Within rev-vdW-DF2, CF₂ on Cu(100)-c(2×2)-Cl (0.5 ML Cl in fourfold hollows) (coverage 0.99 per nm², intact) (remark: a bond of the surface opens) is found to have a shortest interfacial C-Cu bond, adsorbate C to substrate Cu of 2.02 Å.
Within r²SCAN+rVV10 on rescaled rev-vdW-DF2 geometries, one H atom replacing one Si atom 0.4 Å under the Si-terminated (021) face of ZrSi₂ (axes c < a < b, H sits at the side of the vacancy, whose formation is included) (remark: the same calculation in rev-vdW-DF2 missed its lab check on pure metals) is found to have a replacement energy of Si by H, with ½ H₂(g) as the H source and solid Si as the Si reservoir of 0.54 eV and a ΔE_seg (this site minus the equivalent site at 5.3 Å depth) of -1.61 eV.